formula  symmetry  case  method  remark  result
Mg₂(BO₃)F  Pnma, no. 62  chlorine substituting for oxygen, Wyckoff position 4c at (0.03, 0.25, 0.86), growth conditions giving the defect its lowest formation energy  r²SCAN with HSE06 band edges  -  energy of formation for net charge +1 with the electron chemical potential at the VBM -1.14 eV; energy of formation for net charge 0 with the electron chemical potential at the VBM 3.89 eV; energy of formation for net charge -1 with the electron chemical potential at the VBM 8.42 eV
CuGa₃As₂Se₂  P-4m2, no. 115  fluorine substituting for selenium, Δμ at the growth limit of lowest defect ΔH_f  r²SCAN with HSE06 band edges  -  energy of formation for net charge +1 with the electron chemical potential at the VBM 1.22 eV; energy of formation for net charge 0 with the electron chemical potential at the VBM 2.19 eV; energy of formation for net charge -1 with the electron chemical potential at the VBM 2.84 eV
KErO₂  R-3m, no. 166  potassium vacancy, Δμ at the growth limit of lowest defect ΔH_f  r²SCAN with HSE06 band edges  further charges may be stable  energy of formation for net charge +1 with the electron chemical potential at the VBM 2.10 eV; energy of formation for net charge 0 with the electron chemical potential at the VBM 1.64 eV; energy of formation for net charge -1 with the electron chemical potential at the VBM 2.58 eV
Pb₂SmAl₃O₈  Pn-3m, no. 224  bismuth substituting for lead, Δμ at the growth limit of lowest defect ΔH_f  r²SCAN with HSE06 band edges  further charges may be stable; The perfect crystal gains by a distortion that a defect or a carrier set off in another calculation, so it is probably unstable at 0 K, and these numbers are for the undistorted form  energy of formation for net charge +1 with the electron chemical potential at the VBM -1.88 eV; energy of formation for net charge 0 with the electron chemical potential at the VBM 1.31 eV; energy of formation for net charge -1 with the electron chemical potential at the VBM 4.66 eV
NaDySe₂  R-3m, no. 166  magnesium substituting for sodium, Δμ at the growth limit of lowest defect ΔH_f  r²SCAN+rVV10 with HSE06 band edges  -  energy of formation for net charge +1 with the electron chemical potential at the VBM -1.89 eV; energy of formation for net charge 0 with the electron chemical potential at the VBM 0.68 eV
AcCl3  P63/m  interstitial Li, in the growth that favours it most  r²SCAN+rVV10 with HSE06 band edges  further charges may be stable  energy of formation for net charge +1 with the electron chemical potential at the VBM -4.94 eV; energy of formation for net charge 0 with the electron chemical potential at the VBM 0.88 eV
Ca6Bi2AsP  P21/c  O on As's site, in the growth that favours it most  r²SCAN+rVV10 with HSE06 band edges  -  energy of formation for net charge +1 with the electron chemical potential at the VBM 0.62 eV; energy of formation for net charge 0 with the electron chemical potential at the VBM 1.98 eV
Cd₃Se₂S  Cc, no. 9  selenium self-interstitial, Δμ at the growth limit of lowest defect ΔH_f  r²SCAN+rVV10 with HSE06 band edges  -  energy of formation for net charge +2 with the electron chemical potential at the VBM 1.17 eV; energy of formation for net charge +1 with the electron chemical potential at the VBM 1.26 eV; energy of formation for net charge 0 with the electron chemical potential at the VBM 1.72 eV